With DFT-PBEsol, we obtain for Cd4MgHg3S4Se4 in P3m1 a formation energy of -0.52 eV/atom. With DFT-PBEsol, we obtain for PbSiGe₃C₅ in R3m, No. 160 a formation energy of 0.58 eV/atom. With rev-vdW-DF2, we obtain for a sheet of AgBiPCl in R3m (1 layer) a formation energy of -0.09 eV/atom. With PET-MAD-S 1.6 (machine-learned potential), we obtain for K₆Au₂Si₃Ge₅ in Pm, No. 6 a formation energy of -0.26 eV/atom.